DFT results

- ScPtIn intermetallic (P-62m), r2SCAN-relaxed structure: r2SCAN + spin-orbit coupling + Boltzmann transport with a constant relaxation time (remark: the same calculation in r2SCAN missed its lab check on Hall coefficients for a constant mean free path; so anisotropic that a polycrystal's value can lie far from the mean) normal Hall coefficient at 295 K (low field along a, negative for n-type conduction) 1.86 ×10⁻¹⁰ m³/C, low-field ordinary RH (295 K, H ∥ c) 16.4 ×10⁻¹⁰ m³/C, direction-averaged initial slope dρ_H/dB of the ordinary Hall resistivity at 295 K (negative if electron-like) 6.72 ×10⁻¹⁰ m³/C
- Ca5Pd6Ge6 (calcium palladium germanide) (Im-3m), r2SCAN-relaxed structure: LAK + Boltzmann transport with a constant relaxation time (remark: the same calculation in r2SCAN missed its lab check on Hall coefficients for a constant mean free path; the mean Hall coefficient's sign depends on the scattering that is assumed) 295 K ordinary Hall coeff. (low field, − for electrons, + for holes) -0.475 ×10⁻¹⁰ m³/C
- Hf5GaSn3 intermetallic (P6_3/mcm), r2SCAN-relaxed structure: HSE06 + Boltzmann transport with a constant mean free path (remark: the same calculation in r2SCAN missed its lab check; so anisotropic that a polycrystal's value can lie far from the mean) normal Hall coefficient at 295 K (low field along a, negative for n-type conduction) -0.942 ×10⁻¹⁰ m³/C, low-field ordinary RH (295 K, H ∥ c) -6.44 ×10⁻¹⁰ m³/C, direction-averaged initial slope dρ_H/dB of the ordinary Hall resistivity at 295 K (negative if electron-like) -2.77 ×10⁻¹⁰ m³/C
- inverse perovskite Sc3InN, r2SCAN-relaxed structure: r2SCAN + Boltzmann transport with a constant mean free path (remark: this method missed its lab check) 295 K ordinary Hall coeff. (low field, − for electrons, + for holes) -3.95 ×10⁻¹⁰ m³/C
- HfCo2Si2 (I4/mmm), r2SCAN structure: PBEsol + Boltzmann transport with a constant relaxation time (remark: the same calculation in r2SCAN missed its lab check on Hall coefficients for a constant mean free path; a component's sign depends on the scattering that is assumed) normal Hall coefficient at 295 K (low field along a, negative for n-type conduction) 1.44 ×10⁻¹⁰ m³/C, low-field ordinary RH (295 K, H ∥ c) 1.67 ×10⁻¹⁰ m³/C, direction-averaged initial slope dρ_H/dB of the ordinary Hall resistivity at 295 K (negative if electron-like) 1.52 ×10⁻¹⁰ m³/C
- beta-Mn-type Mo3Al2C, r2SCAN-relaxed structure: HSE06 + Boltzmann transport with a constant mean free path (remark: the same calculation in r2SCAN missed its lab check) 295 K ordinary Hall coeff. (low field, − for electrons, + for holes) 10.1 ×10⁻¹⁰ m³/C
- BaAs3 (C2/m), r2SCAN structure, axes c < b < a: r2SCAN + Boltzmann transport with a constant relaxation time (remark: this method missed its lab check on Hall coefficients for a constant mean free path; without dispersion, so weakly bound layers or chains may lie too far apart; its Fermi surface is small, so slight doping could change this greatly; it has a gap, or nearly one, in some functional, so may be no metal; so anisotropic that a polycrystal's value can lie far from the mean) direction-averaged initial slope dρ_H/dB of the ordinary Hall resistivity at 295 K (negative if electron-like) -368 ×10⁻¹⁰ m³/C
- Cu4Al (P213), r2SCAN structure: PBEsol + Boltzmann transport with a constant relaxation time (remark: the same calculation in r2SCAN missed its lab check on Hall coefficients for a constant mean free path; the mean Hall coefficient's sign depends on the scattering that is assumed) 295 K ordinary Hall coeff. (low field, − for electrons, + for holes) -1.59 ×10⁻¹⁰ m³/C